Computed values

ordered PbGeS1.5Se0.5 (space group R-3m) by AK13 => direction-averaged hole mass mh (harmonic mean) 0.139 m_e
Sc3Sb2Se (space group Immm), -3.6% uniaxial strain along [100] by DFT-r2SCAN => min. optical phonon freq. at Γ (imag. as negative) 69.64 cm^-1